CaPd2Ga2 (space group I4/mmm), (103) surface by PBEsol -> surface energy 1.08 J/m²
Mo3Sb(2 1 1) surface (space group Pm-3n, cubic) by r²SCAN -> surface energy 1.90 J/m²
CdCu16Se32Si8Sr7(0 1 0) surface (space group C2, monoclinic) by r²SCAN -> surface energy 0.22 J/m²
Cd2Cu4MnTi6(0 0 1) surface (space group I4/mmm, tetragonal), no spin by r²SCAN -> surface energy 0.84 J/m²